First-principles data

zirconium tin titanium telluride (Zr2SnTiTe8) (C2/m), under biaxial strain of +3% in the (001) plane
functional: r2SCAN+D3(BJ)
volume: 32.4 Å³ per atom